Computed values

α-cristobalite SiO2(101) with 4.9 single silanols per nm², reaction O-Ge(OMe)3* + Te(SiMe3)2 → O-Ge(OMe)2(Te(SiMe3))* + SiMe3(OMe) (ligand swap with a co-reactant; following O-H* + Ge(OMe)4 → O-Ge(OMe)3* + MeOH; the grafted Ge is bonded to one O of the surface), 1.63 nm² cell; r2SCAN+rVV10; top of the slab's occupied states referenced to vacuum after the step once any gaseous product has left -5.85 eV; lowest unoccupied eigenvalue of the final-state slab (E$_{vac}$ = 0, any gas-phase product removed) -1.94 eV; shift in the cell's dipole toward the vacuum after the step and purge of any gaseous product, referenced to the pre-step surface 0.20 e Å
monoclinic ZrO2 in P21/c, Ga on Zr's site next to N on O's site, charge +1, spin 1/2, on the O site with 3 Zr at a mean 2.09 Å, about C1 symmetry, nucleus: O with 3 Zr at 2.11 to 2.22 Å, 2.73 Å from the atom with the most spin; r2SCAN on HSE06 geometries (remark: this charge is never the stable one; in a test radical the isotropic part was over 25% off the all-electron value); ¹⁷O hyperfine coupling (A$_{xx}$ + A$_{yy}$ + A$_{zz}$)/3 -6.70 MHz; ¹⁷O dipolar hyperfine coupling T (A∥ = a$_{iso}$ + 2T) -4.34 MHz
pristine In$_{0.5}$Ga$_{0.5}$As(110) surface, etch step (*AsH)(*Br)2GaBr → the surface without it + GaBr3(g) (GaBr3 leaving; once the site has reacted with 3 HBr), 1.46 nm² slab cell; ωB97M-V//r2SCAN+rVV10 (remark: not checked against measurements; no saddle was found; the alloy is an ordered stand-in); activation energy barrier 1.67 eV
gas-phase ligand exchange Sc(Me-amd)Cp2 + AlH3 → ScH(Me-amd)Cp + AlH2Cp, Me-amd: N,N'-dimethylacetamidinate; PBE0-D3(BJ)//ωB97X-D3(BJ) (remark: not checked against measurements); ΔH$_{rxn}$ at 298 K 105.8 kJ mol⁻¹
bare Co(0001), reaction SiMe3(NMe2) → SiMe3* + NMe2* (dissociative adsorption), 0.84 nm² cell; rev-vdW-DF2//r2SCAN+rVV10 (remark: not checked against measurements); reactant adsorption energy (negative if bound) -0.84 eV; reaction energy from separated reactants to product -0.95 eV
gas-phase silylation Sc(Me-amd)3 + SiH4 → Sc(Me-amd)2(SiH3) + HMe-amd, HMe-amd: N,N'-dimethylacetamidine, Me-amd: N,N'-dimethylacetamidinate; transition-state theory with Eckart tunneling on ωB97M-V//ωB97X-D3(BJ) (remark: not checked against measurements); log10 of the high-pressure-limit rate constant (cm³ molecule⁻¹ s⁻¹) at 100 °C -29.8; log10 of the high-pressure-limit rate constant (cm³ molecule⁻¹ s⁻¹) at 200 °C -25.2; log10 of the high-pressure-limit rate constant (cm³ molecule⁻¹ s⁻¹) at 300 °C -23.0; log10 of the high-pressure-limit rate constant (cm³ molecule⁻¹ s⁻¹) at 400 °C -21.4
a-InGaZnO (In:Ga:Zn = 1:1:2), Zn atom (bonded to 4 O at 1.90 to 2.28 Å), undefected host, quenched structure no. 8; r2SCAN with semicore states (remark: such values missed their lab check; a learned potential made the glass); C_Q (e²qQ/h) of ⁶⁷Zn 36.7 MHz
monoclinic hafnia in P2$_1$/c, Sn-Li pair (Sn$_{Hf}$–Li$_{i}$), net spin moment: 1 μB for charge 0, 0 μB for charge -1, metastable defect configuration for charge 0; HSE (remark: one charge is never the lowest (negative U); such energies were too low in their lab check); E$_{em}$ for electron capture at q = 0 (vertical, if radiative) 0.57 eV; vertical photoionization energy for electron emission from charge state -1 2.87 eV
the gas-phase reaction CH2CNCCH → CH2CN + CHC; r2SCAN-D4//PBE0-D3(BJ) (remark: not checked against measurements); enthalpy of reaction at 298 K 354.5 kJ mol⁻¹
the reactant complex of the gas-phase protolysis Rh(OH)2Cl + H2O → Rh(OH)3 + HCl, singlet; ωB97X-D3(BJ); H-Cl internuclear distance for the bond formed in going from reactants to products 2.66 angstrom; H-Cl Mayer bond order (bond formed by the reaction) 0.03
one Zr atom in Ti(0001) (substitutional site, top surface layer); r2SCAN+rVV10 on rescaled rev-vdW-DF2 geometries (remark: the same calculation in rev-vdW-DF2 missed its lab check on pure metals; magnetic, but relaxed without spin); Zr-for-Ti substitution energy vs. solid zirconium and titanium -0.24 eV; energy of segregation from the corresponding site 4.5 Å deep to this site (negative if favorable) -0.46 eV
Os (osmium) in P6$_3$/mmc, Ga diffusing by the vacancy mechanism, occupying the Os lattice site, associated with a missing Os atom; r²SCAN (remark: not checked against measurements); migration energy in the (001) plane 3.08 eV; upper bound on the migration barrier for three-dimensional diffusion 3.16 eV; E$_{saddle}$,max (solute hops) − E$_{min}$ (solute–vacancy pair) 0.58 eV; solute–vacancy binding energy (positive = attractive) 0.56 eV